LiGaAl2As2Se2 [#115] (carriers: holes) was studied in PBEsol, with HSE06's band energies, where its hole mobility along the highest-mobility axis (full matrix elements) equals 100 cm² V⁻¹ s⁻¹, its μh ⊥ c (tetragonal, trigonal or hexagonal) equals 100 cm² V⁻¹ s⁻¹, its hole mobility μh along the tetragonal, trigonal or hexagonal c axis equals 37 cm² V⁻¹ s⁻¹, its hole mobility weighted by the density-of-states effective mass to the power 3/2 equals 42 cm² V⁻¹ s⁻¹, its hole transport lifetime τtr equals 33 fs and its p-type Seebeck coefficient magnitude predicted by that model for 10¹⁸ carriers/cm³ equals 400 uV/K.